First-principles data

With optB88-vdW//rev-vdW-DF2, we obtain for skutterudite IrP₃ in Im-3 (remark: not checked against measurements) a harmonic Gibbs free energy of formation at 200 °C from solid Ir and black phosphorus of -0.599 eV per atom, a harmonic Gibbs free energy of formation at 300 °C from solid Ir and black phosphorus of -0.592 eV per atom and a harmonic Gibbs free energy of formation at 400 °C from solid Ir and black phosphorus of -0.584 eV per atom.
Calculations on the reaction Ru(C6H6)(chd) → Ru(chd)* + C6H6* (and then C6H6 leaves to the gas; Ru(C6H6)(chd) = (benzene)(1,3-cyclohexadiene)ruthenium) on bare TiN(100) (1.16 nm² cell, gas at 10 Pa) with transition-state theory on r2SCAN+rVV10 (remark: this method missed its lab check on sticking probabilities; a higher saddle may lie on the way; the adsorbed molecule has a nearly broken bond) yield a kB T² d ln k/dT for the reaction from the adsorbed state at 250 °C of 0.25 eV, a log10 of the prefactor of the reaction from the adsorbed state in s⁻¹ at 250 °C of 13.7 and a log10 of the surface reaction rate constant relative to the adsorbed state, k in s⁻¹, T = 250 °C of 11.3.